Calculated properties

Q: What does HSE06 give for the (11-20) face of AuRbTe (space group P63/mmc) (4.7 Å thick)?
A: The calculated energy gap is 2.11 eV.